Calculated properties

Sr6ScAl(BO3)6 in R-3, #148 was studied in DFT (r2SCAN), where its formation energy per atom equals -3.14 eV atom⁻¹.
Within r2SCAN+rVV10, RbBiO2 in Pbcn, #60 is found to have a formation energy per atom of -1.46 eV atom⁻¹.